DFT results

Formula	Symmetry	Theory	Volumetric mass density [g/cm3]	Decomposition energy (negative if stable) [meV per atom]	Crystal binding energy relative to isolated atoms [eV/atom]	Density of states at the Fermi level [per eV per atom]
NiSi$_3$	R$\bar{3}$m	r2SCAN	3.98	11	4.92	0.19